Simulation summary

Cd diffusion along the Σ5 (210)[001] symmetric tilt grain boundary in fcc Cu; DFT (PBEsol) (remark: the same calculation in r2SCAN missed its lab check); migration barrier of the Cd_Cu–V_Cu complex in the [001] direction: 1.38 eV; migration barrier of the Cd_Cu–V_Cu complex in the [1-20] direction: 1.38 eV